First-principles data

PBEsol ΔSCF on r2SCAN+rVV10 geometries run on pristine α-Al₂O₃(0001), surface Al atom (bonded to 5 O; 1.5 Å below the adsorbate-free surface's top heavy atom; one of 2 alike) beside the adsorbed product of the step HfCl3* → HfCl2* + Cl* (earlier: HfCl4 dissociates at its bond to Cl), at a coverage of 0.73/nm² (remark: its lab check passed, but had no case like this; the product may have lower forms) finished: Al 2p3/2 CLS relative to the substrate component = 0.22 eV